DFT results

## a 3-layer stack of H-MoTe2 in AbA BaB AbA stacking, sites lettered from the bottom, anions in capitals
HSE06 on r2SCAN+rVV10 geometries results
remark: not checked against measurements
mean electrostatic potential at layer 2's atoms minus layer 1's (from the bottom): 8.6 mV
mean electrostatic potential at layer 3's atoms minus layer 2's (from the bottom): -8.6 mV

## a 5-layer stack of WS2 in AbA CaC BcB CaC AcA stacking, sites lettered from the bottom, anions in capitals
rev-vdW-DF2 with spin-orbit coupling results
remark: not checked against measurements
mean electrostatic potential at layer 2's atoms minus layer 1's (from the bottom): 68.5 mV
mean electrostatic potential at layer 3's atoms minus layer 2's (from the bottom): 60.3 mV
mean electrostatic potential at layer 4's atoms minus layer 3's (from the bottom): -60.4 mV
mean electrostatic potential at layer 5's atoms minus layer 4's (from the bottom): -9.1 mV

## a 5-layer stack of GaSe in AbbA BccB CaaC AbbA BccB stacking, sites lettered from the bottom, anions in capitals
optB86b-vdW results
remark: not checked against measurements
mean electrostatic potential at layer 2's atoms minus layer 1's (from the bottom): -12.5 mV
mean electrostatic potential at layer 3's atoms minus layer 2's (from the bottom): -22.4 mV
mean electrostatic potential at layer 4's atoms minus layer 3's (from the bottom): -24.5 mV
mean electrostatic potential at layer 5's atoms minus layer 4's (from the bottom): -35.0 mV

## 4-layer stack of BN in Ab Ca Bc Cb stacking, stacking notation starts at the bottom, capitals mark anions
rev-vdW-DF2 results
remark: not checked against measurements
mean electrostatic potential at layer 2's atoms minus layer 1's (from the bottom): -108.0 mV
mean electrostatic potential at layer 3's atoms minus layer 2's (from the bottom): -138.0 mV
mean electrostatic potential at layer 4's atoms minus layer 3's (from the bottom): -30.5 mV